Computed values

| formula | case | functional | remark | net Ru GPC at 100 °C [atoms/nm²] |
|---|---|---|---|---|
| thermal Ru ALD on Ru(0001) (Ru(acac)3 + (CH3)3CNH2) | doses: 10 Pa for 2 s then 100 Pa for 10 s, with 5 s purges, acac: acetylacetonate | a mean-field microkinetic model on rev-vdW-DF2 (worse than guessing on published processes) | this model missed its lab check; the model has no sink for the precursor's carbon, so any that stays limits growth; no growth of Ru, with solid C favoured; that may be false, as this functional puts deposition too far uphill; not yet steady | 0.00 |